Calculated properties

With r²SCAN, we obtain for CuPt-ordered InGaSb2 (at 2 GPa) (remark: without LO-TO splitting) a highest optical phonon frequency at Γ of 217 cm^-1.
With EAM (force field), we obtain for FePdPt2 [I4/mmm, tetragonal] a volume per atom of 13.9 Å³ per atom.